Compound	System	Method	Remark	Result
reaction Mo(C2H5)Cp2Cl* → MoCp2Cl* + C2H5* on Mo(110)	-	harmonic transition-state theory on RPBE//rev-vdW-DF2	a lower path, on which other bonds change too, may exist	log10 of the forward rate constant in s⁻¹ (200 °C) 3.9; log10 of the forward rate constant in s⁻¹ (300 °C) 5.5; log10 of the forward rate constant in s⁻¹ (400 °C) 6.6; log10 of the backward rate constant in s⁻¹ (300 °C, per site at unit coverages) -0.1
the reaction cyclo[C(C(C)(CH))CCC(CH3)(O)CHCH]* → cyclo[C(C(C)2)CCC(CH3)(O)CHCH]* + H* on Ru(10-11)	-	harmonic transition-state theory on rev-vdW-DF2	this method missed its lab check on barriers	log10 of the forward rate constant in s⁻¹ (200 °C) 4.8; log10 of the forward rate constant in s⁻¹ (300 °C) 6.3; log10 of the forward rate constant in s⁻¹ (400 °C) 7.4; log10 of the backward rate constant in s⁻¹ (300 °C, per site at unit coverages) 7.5
AlCl* + * → Al* + Cl* on Ir(111), with * a surface site	-	harmonic transition-state theory on rev-vdW-DF2	this method missed its lab check on barriers	log10 of the forward rate constant in s⁻¹ (200 °C) -1.1; log10 of the forward rate constant in s⁻¹ (300 °C) 1.2; log10 of the forward rate constant in s⁻¹ (400 °C) 2.9; log10 of the backward rate constant in s⁻¹ (300 °C, per site at unit coverages) 10.5; log10 of the reaction probability per collision from the gas (300 °C) 0.0
the reaction Ta(CH3O)2* → Ta(CH3O)* + CH3O* on N-terminated ε-TaN(10-11)	-	harmonic transition-state theory on optB88-vdW//rev-vdW-DF2	the same calculation in rev-vdW-DF2 missed its lab check on barriers	log10 of the forward rate constant in s⁻¹ (200 °C) 4.3; log10 of the forward rate constant in s⁻¹ (300 °C) 5.9; log10 of the forward rate constant in s⁻¹ (400 °C) 7.0; log10 of the backward rate constant in s⁻¹ (300 °C, per site at unit coverages) 5.4
AlHF(ads) → AlF(ads) + H(ads) on Al-terminated Al₃Ti(110)	-	harmonic transition-state theory on rev-vdW-DF2	this method missed its lab check on barriers	log10 of the forward rate constant in s⁻¹ (200 °C) 9.4; log10 of the forward rate constant in s⁻¹ (300 °C) 10.2; log10 of the forward rate constant in s⁻¹ (400 °C) 10.7; log10 of the backward rate constant in s⁻¹ (300 °C, per site at unit coverages) 10.9
RhF* → Rh* + F* on Si-precovered Rh(111) (15.9 Si/nm²)	1.01 nm² cell	harmonic transition-state theory on r2SCAN+rVV10//rev-vdW-DF2	the same calculation in rev-vdW-DF2 missed its lab check on clean surfaces' barriers; the slab's lower magnetic state isn't used	log10 of the forward rate constant in s⁻¹ (200 °C) 9.0; log10 of the forward rate constant in s⁻¹ (300 °C) 9.6; log10 of the forward rate constant in s⁻¹ (400 °C) 10.0; log10 of the backward rate constant in s⁻¹ (300 °C, per site at unit coverages) 3.2